DFT results

cubic perovskite SrTiO3; GW (G0W0@PBE); computed band gap Eg: 3.31 eV; vs experiment: band gap = 3.2 eV (298 K)
ordered Ga0.75Al0.25N (P-43m), under biaxial strain of +2% in the (001) plane, other dimensions fixed; PBE0@PBE; computed band gap Eg: 3.92 eV; vs experiment: Ga0.75Al0.25N (alloy, amorphous): optical gap = 4.1 eV (film, from transmission cutoff near 300 nm, UV-visible transmission)
rock salt LiI, -3% equibiaxial strain in (001); GW (G0W0@PBE); computed band gap Eg: 5.81 eV; vs experiment: unstrained LiI (NaCl structure, Fm-3m): band gap = 6.1 eV
Hf2ZrMoN4 (P3m1), at 2.5 GPa; DFT-PBE; computed band gap Eg: 0.00 eV